With rev-vdW-DF2, we obtain for an ordered monolayer of the thiol C11H24OS (R-SH → RS* + ½ H2, R = 11-hydroxyundecyl) on clean rhodium (111) surface (4.6 molecules per nm², 2 per cell) (remark: this kind of calculation missed its lab check) a d_SAM (top uncoated-surface atom to top adsorbate atom, excl. H) of 13.7 Å.

With r²SCAN on r²SCAN+rVV10 geometries, we obtain for an F atom (bonded to 4 Hf of the surface) of reacted NF3 (split into NO (with O from the slab, with no bond to the surface) and 3 × F (on Hf)) on amorphous HfO2 with 6.7 F per nm² (coverage 0.84 per nm²) (remark: one small patch, and a learned potential made the glass; the surface is metastable, as it has a lower form; other products may be lower) a net Bader charge of the fluorine atom in the ground state of -0.80 e, a Bader charge of F with the core hole (hole charge included) of -0.05 e and a screening electrons gained by the adsorbate with the core hole (Bader count, which overstates charge transfer) of 0.26.

Calculations on ZnO:Be (8.33 cat%), layered hexagonal structure with the layers fixed flat (clamped to the wurtzite phase's (0001) plane at +2% biaxial strain, one quasi-random Zn44Be4O48 cell) with r²SCAN+rVV10 (remark: not checked against measurements) yield a total energy relative to the wurtzite-structure film of 162.5 meV per formula unit.

Calculations on the reaction NMe2* → NMe* + CH3* (ligand's decomposition on a metal; following HNMe2 → NMe2* + H) on pristine Co(0001) surface (0.84 nm² cell) with transition-state theory on r²SCAN+rVV10 (remark: not checked against measurements) yield a log₁₀ of the first-order rate constant for barrier crossing at 100 °C, in s⁻¹ of -5.0, a log₁₀ of the first-order rate constant for barrier crossing at 200 °C, in s⁻¹ of -1.1, a log₁₀ of the first-order rate constant for barrier crossing at 300 °C, in s⁻¹ of 1.4 and a log₁₀ of the first-order rate constant for barrier crossing at 400 °C, in s⁻¹ of 3.2.

Calculations on SiBrI2 adsorbed on Si-terminated ZrSi2(021) (axes c < a < b) with rev-vdW-DF2 (remark: some starts fell apart, so it may be short-lived) yield a total net Bader charge summed over the adsorbate atoms of -0.43 e, a work function shift on adsorption at 1 adsorbate per 0.92 nm² of -0.44 eV and an ω_max of the adsorbate (harmonic) of 431 cm-1.

Calculations on an O atom (bonded to 2 In and 1 Ga at 1.87 to 2.15 Å) in amorphous In-Ga oxide (In:Ga = 2:1) (defect-free, quenched sample 3) with LAK on r²SCAN geometries (remark: such values missed their lab check; a learned potential made the glass) yield an electric quadrupole coupling constant C_Q of the O-17 nucleus of 4.48 MHz.

Calculations on an O atom (bonded to 2 In and 1 Ga; 3.10 Å from the defect) at an O vacancy holding two H (charge +2; as one H on metal and a hydroxyl; the missing O was bonded to 1 In, 1 Ga and 1 Zn; nearest metals Ga at 1.7 Å, In at 2.3 Å, Zn at 2.4 Å, In at 3.3 Å and Zn at 3.4 Å) in amorphous In-Ga-Zn oxide (In:Ga:Zn = 2:1:2) with r2SCAN (remark: such values missed their lab check; a learned potential made the glass) yield an electric quadrupole coupling constant C_Q of the O-17 nucleus of 5.16 MHz and an asymmetry parameter of the nuclear quadrupole interaction of 0.29.

With PBEsol, we obtain for the band of the symmetric C-H stretch of CH3 bonded to Al (2 modes per cell) at the reacting site after the step O-SiMe3* + AlMe3 → O-AlMe2* + SiMe4 (earlier: SiMe3(NMe2) binds at O-H and loses NMe2 as HNMe2) on hydroxylated α-Al2O3(0001) surface with 15.3 bridging OH groups per nm² (1.4 nm² cell) (remark: not checked against measurements; the product may have lower forms; rough, from few k-points) an in-plane IR intensity per cell (x + y) of 27 km/mol.

Calculations on the reaction H(g) + SiH2Cl* → SiH2* + HCl(g) (abstraction by a radical) at a surface C atom on otherwise hydrogen-terminated diamond(110) (a neighbouring C bears H, 1.07 nm² cell) with ωB97M-V//r²SCAN+rVV10 with a CCSD(T) cluster correction (remark: r2SCAN+rVV10 missed its lab check on barriers) yield a ΔE‡ (from the adsorbed state) of 0.64 eV, a relative energy of the transition state (zero = separated reactants) of 0.64 eV, a reverse reaction barrier relative to the adsorbed product state of 0.75 eV and an overall energy barrier including desorption (largest rise from any state to a later one) of 0.64 eV.

Calculations on a bilayer of H-WSTe (S-W-Te from the bottom) sliding from AbA BcB to AbA CaC stacking (sites lettered from the bottom, anions in capitals) with rev-vdW-DF2 (remark: not checked against measurements; rough, as the gap is nearly or fully closed) yield a change in electrostatic potential difference across the slab (vacuum above minus vacuum below) of 106.8 mV and a 2D ferroelectric polarization (half the magnitude of the out-of-plane dipole change per area on switching) of 0.473 pC/m.

With DD-RSH-CAM, we obtain for P_{i} in BiSbTe3 in P2/m (an ordered alloy) (remark: an unsure finite-size correction; a lower state may be missing; spin-orbit coupling matters here, and is left out; a charge may not be stable; this method missed its lab check) an E(3+/−) - E_VBM of 0.17 eV and an E_CBM - E(3+/−) of 0.30 eV.

Calculations on Ce_{Mg} in magnesium aluminate spinel in Fd-3m with r²SCAN with HSE06 band edges (remark: less sure for a partly filled d or f shell; the host's gap may be too narrow; not checked against measurements) yield an E(2+/+) - E_VBM of 2.95 eV, an E_CBM - E(2+/+) of 4.24 eV, an E(+/0) - E_VBM of 6.64 eV and an E_CBM - E(+/0) of 0.54 eV.

With r²SCAN on HSE06 geometries, we obtain for Si_{B} in h-boron nitride in P63/mmc (at the measured lattice, charge 0, spin 1/2, about C3v symmetry, nucleus: B with 3 N at 1.45 Å, 3.28 Å from the atom with the most spin, mean of 3 alike) a boron-11 quadrupole coupling constant (QCC) of 3.75 MHz and a N↑ − N↓ in the atom's Voronoi cell of 0.011 electrons.

With r2SCAN, we obtain for interstitial Br (Br_{i}) diffusion in Ni2Al3 in P-3m1 (at rest Br takes a site of Ni and pushes that atom out, at the highest saddle for diffusion in three dimensions, Br next to 5 Ni and 4 Al, host Al/Ni displaced off the lattice sites) a Br LVM energy (lowest of 3 modes, fixed host) of 14 meV, a ħω_2 of Br in the frozen host (ω1 ≤ ω2 ≤ ω3) of 19 meV and a highest vibrational mode energy ħω of Br (host atoms fixed) of 22 meV.

Calculations on an O atom (neighbours Ga at 1.82 Å (which has 4 O), Ga at 1.86 Å (4 O), In at 2.18 Å (5 O)) in In-Ga-Zn oxide (amorphous, 1:2:1 metal atomic ratio) (defect-free, quenched sample 5, 1 eV broadening, energy scale calibrated to ZnO's measured peak) with r²SCAN with a full core hole (remark: not checked against measurements; a learned potential made the glass) yield an O K-edge absorption intensity at the top of peak 1 of 2 (as a cross section) of 1.56 Mb and an O K-edge absorption cross section at the 2nd of 2 peaks of 0.46 Mb.

Calculations on a Ga atom (neighbours O at 1.79, 1.87, 1.99 and 2.24 Å; H at 1.63 Å; nearest metal Ga at 2.80 Å; 1.63 Å from the defect) at an O vacancy holding one H (charge +1; as H on metal; the missing O was bonded to 3 Ga; nearest metals Ga at 1.7 Å, Ga at 1.9 Å, Ga at 2.2 Å, In at 3.2 Å and Ga at 3.7 Å) in amorphous indium-gallium oxide (1:2 In:Ga) with r²SCAN ΔSCF (remark: not checked against measurements; a learned potential made the glass; includes a lasting rearrangement of the glass; without the cell's charged background, about 0.2 eV higher per unit of positive charge) yield a Ga 2p core-level shift (CLS) from the mean Ga binding energy in the pristine film of 0.12 eV.

Calculations on an O atom (bonded to 2 Ga and 1 Zn; 2.11 Å from the defect) at an O vacancy (charge +2; the missing O was bonded to 1 Ga and 3 Zn; nearest metals Ga at 2.1 Å, Zn at 2.7 Å, Zn at 2.8 Å, Zn at 2.9 Å and Ga at 3.2 Å) in amorphous gallium-zinc oxide (1:1 Ga:Zn) with r2SCAN (remark: not checked against measurements; a learned potential made the glass; includes a lasting rearrangement of the glass; without the cell's charged background, about 0.2 eV higher per unit of positive charge; with the core hole its sign may differ) yield an initial-state O 1s core-level shift (CLS) from the mean O binding energy in the defect-free film of 0.41 eV and an initial-state O 1s core-level binding energy shift relative to the same atom in the defect-free structure of 0.51 eV.

With r2SCAN, we obtain for the C_{Si}–N_{C} pair in 4H-silicon carbide in P63mc (4H polytype, charge 0, Cs symmetry, local vibrational mode: the 2nd highest of 3, mostly of atoms other than the defect's C and N, in a phonon gap) (remark: its lab check passed, but had no case like this) a harmonic isotopic shift Δν relative to ¹²C on ¹³C labeling of a single site 1.57 Å from the C of the defect of -11.5 cm-1.

Calculations on a Ga atom (bonded to 4 O; 3.34 Å from the defect) at an O vacancy holding one H (charge +1; as H on metal; the missing O was bonded to 1 Ga and 3 Zn; nearest metals Zn at 1.8 Å, Zn at 1.9 Å, Zn at 2.8 Å, Ga at 3.0 Å and Zn at 3.2 Å) in amorphous Ga-Zn oxide (Ga:Zn = 1:2) with r2SCAN (remark: such values missed their lab check; a learned potential made the glass; includes a lasting rearrangement of the glass) yield a NQCC C_Q for Ga-71 of 13.7 MHz and an asymmetry parameter of the nuclear quadrupole interaction of 0.62.

With PBEsol, we obtain for the band of the antisymmetric Si-O stretch of O bonded to two Si (one mode per cell) at the reacting site after the step O-H* + SiMe3(NMe2) → O-SiMe3* + HNMe2 on hydroxylated α-cristobalite SiO2(101) (single silanols, 4.9 OH/nm²) (1.6 nm² cell) (remark: not checked against measurements; the product may have lower forms; rough, from few k-points) an in-plane IR intensity per cell (x + y) of 40 km/mol.

Calculations on the reaction Sr-O + H2 → Sr-H + H-O of one molecule with one Sr-O bond in vitreous SrTiO3 (at one 2.47 Å bond picked for a low product, with the attacked Sr bonded to 8 O, and the leaving O to 1 Ti and 2 Sr at angles of 102° and 117° to the bond) with r²SCAN+rVV10 (remark: a learned potential made the glass; other bonds change too) yield a ZPVE contribution to the reactant-complex energy (w.r.t. the infinitely separated molecule and glass) of 0.18 eV.

With HSE06, we obtain for In_{P} in InP (indium phosphide) (charge +3, spin 1/2, about Cs symmetry, nucleus: In with 4 P at 2.54 to 2.57 Å, 6.52 Å from the atom with the most spin, mean of 2 alike) (remark: this charge is never the stable one; the isotropic part lacks core polarization) a ¹¹⁵In isotropic hyperfine constant of 15.4 MHz and a b(¹¹⁵In) (A∥ = a + 2b) of 4.30 MHz.

Calculations on the gas-phase dissociative ionization e⁻ + V(OMe)3 → V(OMe)2 + OCH3⁺ (rearranged) + 2 e⁻ with CCSD(T)//ωB97X-D3(BJ) (remark: not checked against measurements) yield a thermodynamic threshold energy at 0 K of 10.69 eV.

With PBEsol, we obtain for the band of the bend of OH bonded to Ga and In (the highest in wavenumber of 3 such; one mode per cell) at the reacting site after the step O-H* + O-SiH2(NEt2)* → (O)2SiH2* + HNEt2 (earlier: SiH2(NEt2)2 binds at O-H and loses NEt2 as HNEt2) on amorphous InGaZnO4 with 6.9 OH per nm² (1.2 nm² cell) (remark: not checked against measurements; one small patch, and a learned potential made the glass; the product may have lower forms) an IIR per cell (E ⊥ surface) of 5.1 km/mol.

Calculations on the second intermediate in the aqueous cleavage of the Ge-Ge bond of GeH2-Ge on an edge of a ten-atom cage cut from germanium and capped with H, as on a (100) face (a cluster model of germanium) by water (3 further explicit waters, in pure water, direct path with no adduct; at this point: with the bond broken and a new group on the center) with ωB97M-V/SMD//B3LYP-D4 yield a partial charge on the central Ge from IAO population analysis of 0.67 e, a leaving Ge atom charge (IAO) of -0.35 e and a WBI of the newly formed Ge–O bond of 0.59.

Calculations on Zr_{Re} in Re (rhenium) in P63/mmc with r2SCAN (remark: not checked against measurements) yield a solution energy of Zr relative to bulk Zr of 1.14 eV.

With r²SCAN+rVV10//rev-vdW-DF2, we obtain for the reaction HCOOH* → CHOH* + O* on Mo(110) precovered with 1.7 C6H6 per nm² (1.75 nm² cell) (remark: not checked against measurements) a ΔE_rxn (species adsorbed separately) of -1.15 eV.

Calculations on the reaction N-Ta(NH2)(NMe2)3* + NH3 → N-Ta(NH2)2(NMe2)2* + HNMe2 (co-reactant's ligand exchange; following N-H* + Ta(NMe2)5 → N-Ta(NMe2)4* + HNMe2 and then N-Ta(NMe2)4* + NH3 → N-Ta(NH2)(NMe2)3* + HNMe2; the grafted Ta is bonded to one NH of the surface) on β-Si3N4(0001) with respective NH2 and NH surface densities of 6.0 and 6.0 nm⁻² (1.50 nm² cell) with transition-state theory on r²SCAN+rVV10 (remark: this method missed its lab check on barriers) yield a log10 of the reaction rate per free site (s⁻¹) from the gas phase at 1 Torr and 100 °C of -2.3, a log10 of the reaction rate per free site (s⁻¹) from the gas phase at 1 Torr and 200 °C of -1.5, a log10 of the reaction rate per free site (s⁻¹) from the gas phase at 1 Torr and 300 °C of -0.9, a log10 of the reaction rate per free site (s⁻¹) from the gas phase at 1 Torr and 400 °C of -0.4, a base-10 logarithm of the forward reaction rate constant (s⁻¹) from the adsorbed complex at 100 °C of 3.5 and a base-10 logarithm of the forward reaction rate constant (s⁻¹) from the adsorbed complex at 200 °C of 5.5.

With HSE06-D3(BJ)//r²SCAN+rVV10, we obtain for the reaction Hf(NMe2)2* + F* + Ga(NMe2)3(g) → Hf(NMe2)3* + GaF(NMe2)2(g) at a top Hf atom (originally bonded to 6 F; already out on the surface, 6.3 Å from its lattice site) on fluorinated m-HfO2(-111) with 18.3 F/nm² (in a rebuilt form of the surface, 1.31 nm² cell) (remark: not checked against measurements; includes a rearrangement of the surface; the last uptake includes an O atom's return to its site; the surface has many rebuilt forms, and lower ones may exist; the surface is metastable, as it has a lower form) a reaction energy of ligand uptake of 0.48 eV.

Calculations on an isolated pair of neutral Lu and Re atoms (lowest electronic state found, spin-unrestricted) with scalar-relativistic r²SCAN yield a twice the total spin projection (2S_z) at 1.6 Å of 0.00, a twice the total spin projection (2S_z) at 1.8 Å of 2 and a twice the total spin projection (2S_z) at 2.2 Å of 4.

Calculations on polar o-ZrO2 with 6.25% of the cations replaced by La and 1.56% of the O sites left vacant as compensation ((001) film at +3% biaxial strain, one quasi-random Zr30La2O63 cell, uniform polarization reversal with oxygen crossing the cation planes, through Pbcm) with r²SCAN+rVV10 yield an average relative displacement of anions and cations on polarization reversal of 0.788 Å and a Z* of an anion averaged over its travel of -2.10 e.

With LAK ΔSCF on r²SCAN geometries, we obtain for an In atom (neighbours O at 2.07, 2.09, 2.11 and 2.12 Å; nearest metal In at 3.11 Å; 2.48 Å from the defect) at an O vacancy (charge +2; the missing O was bonded to 3 In; nearest metals In at 2.5 Å, In at 2.6 Å, In at 2.9 Å, Ga at 3.1 Å and In at 3.2 Å) in amorphous In-Ga oxide (In:Ga = 3:1) (remark: not checked against measurements; a learned potential made the glass; includes a lasting rearrangement of the glass; without the cell's charged background, about 0.2 eV higher per unit of positive charge) an In 3d core-level shift (CLS) from the mean In binding energy in the pristine film of 0.73 eV.